Simulation summary

| Compound | Symmetry | System | Functional | Remark | ΔE_f [eV atom⁻¹] |
|---|---|---|---|---|---|
| ThGeO4 | I41/a | - | PBEsol | - | -2.84 |
| CGe2Si3 | P3m1 | - | LDA | doubtful: it includes the strain energy of another functional's geometry | 0.32 |
| cubic spinel zinc indium sulfide | - | - | SevenNet-0 (machine-learned potential) | - | -0.60 |
| ordered Sn0.5Ge0.5Se0.5Te0.5 | Pm | - | rVV10 | - | -0.25 |
| InO3Sc | R3c | - | PBE | - | -2.50 |
| löllingite-type ruthenium diarsenide | - | - | LDA | doubtful: it includes the strain energy of another functional's geometry | -0.42 |
| CrWCN | Pmm2 | - | LDA | doubtful: it includes the strain energy of another functional's geometry | -0.47 |
| NiRu | R-3m | - | MACE-MPA-0 (machine-learned potential) | - | 0.17 |
| Nb8As7P | P1 | - | PBE | - | -0.73 |
| ordered ZrSnS2Te0.5Se1.5 | - | two-dimensional crystal | PBEsol | - | -0.81 |
| Cl6Rb2ScTl | Fm-3m | - | PBEsol | - | -1.89 |
| ordered GaP0.5Sb0.5 | R3m | - | PBE | - | -0.21 |
| ordered GeTe0.25S0.75 | Pm-3m | - | MS2 | - | -0.08 |
| Ta2W2CN3 | Fmm2 | - | rSCAN | doubtful: it includes the strain energy of another functional's geometry | -0.81 |
| B2Fe3Mn | Fmm2 | - | LDA | - | -0.42 |
| BiSbTe3 | P21/m | - | r²SCAN | doubtful: it includes the strain energy of another functional's geometry | -0.18 |